DFT results

Fe2GeO5 in I41/amd
functional: r2SCAN
maximum on-site magnetic moment: 3.92 Bohr magnetons
μ0M: 0.00 T
FM stabilisation energy against the most favourable competing order: -89 meV per magnetic atom